{"compound": "alpha-quartz silica", "method": "LDA", "lattice constant a [Å]": 4.877, "lattice constant c [Å]": 5.381, "measured": "a = 4.9, c = 5.397 Å (α-quartz, single crystal)"}